Simulation summary

Crystal	Symmetry	Case	Functional	Remark	Result
AsGa2P	R3m	neutral Ga vacancy defect (VGa) (next to 4 P), 32-atom cell, from the pure elements	LDA	doubtful: it includes the strain energy of another functional's geometry	formation enthalpy 4.0 eV
N5Nb4	I4/m	-	r2SCAN	-	average DOS within approximately ±0.4 eV of the Fermi level 0.218 states/eV per atom
GaSb3Se4Te2	Cm	2D sheet, 2 layers	r²SCAN+D3(BJ)	-	cleavage energy 0.3 J m⁻²
AlGaInO6Sc	R3	Cd at the Al position (CdAl), 1 in 4	rVV10	-	total magnetization of the cell 1 μB; maximum atom-resolved spin moment 0.109 μB
Bi3SbV6	R3m	-	LDA	-	formation energy per atom 0.1 eV per atom
CdPb2S2Se	P3m1	In at the Cd position (InCd), 1 in 4	PBE	doubtful	substitution energy E_sub 0.3 eV
Pt2S6Sn	-	As at the S position (AsS) (next to 1 Pt and 2 Sn) in a sheet, 1 in 18	HSE03	doubtful	ionization potential 6.3 eV
AlGaIn2O6	P-6m2	neutral O vacancy defect (VO) (next to 1 Al), 30-atom cell	PBEsol	-	largest displacement of a host atom 0.167 Å
AsGaInSb	R3m	(11-20) surface, 8.8 Å film	PBE	-	CBM depth below vacuum 4.0 eV
ZnCd3Se4	I-42m	-	HSE06	-	theoretical electronic band gap 1.5 eV
CuSi2Zr	P4/nmm	-	PET-MAD-S 1.6 (machine-learned potential)	-	mean atomic volume 15 Å^3/atom
ZrMoSe2Te2	Cm	sheet, 1 layer	PBE+D3(BJ)	-	cleavage energy 0.5 J m⁻²